First-principles data

formula, symmetry, functional, result
FeRh4Zn2Si, P4/mmm, DFT-r2SCAN, partial DOS of Fe 3d states at E_F per eV and Fe atom 0.23; partial DOS of Rh 4d states at E_F per eV and Rh atom 0.17; partial DOS of Zn 3d states at E_F per eV and Zn atom 0.007; partial DOS of Si 3p states at E_F per eV and Si atom 0.091
In3BiTe, "P21/m, #11", r²SCAN+rVV10, partial DOS of In 5s states at E_F per eV and In atom 0.012; partial DOS of In 5p states at E_F per eV and In atom 0.008; partial DOS of Bi 6s states at E_F per eV and Bi atom 0.003; partial DOS of Bi 6p states at E_F per eV and Bi atom 0.037; partial DOS of Te 5s states at E_F per eV and Te atom 0.001; partial DOS of Te 5p states at E_F per eV and Te atom 0.017
Hf3Zn3Al, "Imm2, #44", DFT-r2SCAN, partial DOS of Hf 5d states at E_F per eV and Hf atom 1.06; partial DOS of Zn 3d states at E_F per eV and Zn atom 0.023; partial DOS of Al 3p states at E_F per eV and Al atom 0.14
Ag5InTe6, "C2/m, #12", r²SCAN+rVV10, partial DOS of Ag 4d states at E_F per eV and Ag atom 0.13; partial DOS of In 5s states at E_F per eV and In atom 0.063; partial DOS of In 5p states at E_F per eV and In atom 0.091; partial DOS of Te 5s states at E_F per eV and Te atom 0.013; partial DOS of Te 5p states at E_F per eV and Te atom 0.60
Co10AlB3, Fm-3m, DFT-r2SCAN, partial DOS of Co 3d states at E_F per eV and Co atom 1.15; partial DOS of Al 3p states at E_F per eV and Al atom 0.24; partial DOS of B 2p states at E_F per eV and B atom 0.17
LaEuGa3O7, "Cmm2, #35", DFT-r2SCAN, partial DOS of O 2p states at E_F per eV and O atom 0.004
CaPdGa2Al, "Imm2, #44", DFT-r2SCAN, partial DOS of Ca 3d states at E_F per eV and Ca atom 0.32; partial DOS of Pd 4d states at E_F per eV and Pd atom 0.19; partial DOS of Ga 4s states at E_F per eV and Ga atom 0.042; partial DOS of Ga 4p states at E_F per eV and Ga atom 0.38; partial DOS of Al 3p states at E_F per eV and Al atom 0.31
ScRh2Sn, "I4/mmm, #139", DFT-r2SCAN, partial DOS of Sc 3d states at E_F per eV and Sc atom 0.27; partial DOS of Rh 4d states at E_F per eV and Rh atom 0.28; partial DOS of Sn 5s states at E_F per eV and Sn atom 0.017; partial DOS of Sn 5p states at E_F per eV and Sn atom 0.24
Ba2In3Ge, "Pmm2, #25", DFT-r2SCAN, partial DOS of Ba 5d states at E_F per eV and Ba atom 0.57; partial DOS of In 5s states at E_F per eV and In atom 0.015; partial DOS of In 5p states at E_F per eV and In atom 0.31; partial DOS of Ge 4s states at E_F per eV and Ge atom 0.023; partial DOS of Ge 4p states at E_F per eV and Ge atom 0.19
LaCuAs2, "P4/nmm, #129", DFT-r2SCAN, partial DOS of La 5d states at E_F per eV and La atom 0.16; partial DOS of La 4f states at E_F per eV and La atom 0.059; partial DOS of Cu 3d states at E_F per eV and Cu atom 0.11; partial DOS of As 4s states at E_F per eV and As atom 0.021; partial DOS of As 4p states at E_F per eV and As atom 0.26
MnCoAs, "P-62m, #189", DFT-r2SCAN, partial DOS of Mn 3d states at E_F per eV and Mn atom 0.39; partial DOS of Co 3d states at E_F per eV and Co atom 0.68; partial DOS of As 4s states at E_F per eV and As atom 0.039; partial DOS of As 4p states at E_F per eV and As atom 0.21
Sr2Ag2Al3, "C2/m, #12", DFT-r2SCAN, partial DOS of Sr 4d states at E_F per eV and Sr atom 0.52; partial DOS of Ag 4d states at E_F per eV and Ag atom 0.062; partial DOS of Al 3p states at E_F per eV and Al atom 0.44